Simulation summary

Calculations on Ta(NtBu)(NEt2)3 adsorbed on bare Mo(110) (associative (non-dissociative) adsorption at 0.65 nm⁻²) with rev-vdW-DF2 yield a minimum Ta-Mo distance between adsorbate Ta and surface Mo of 2.72 Å.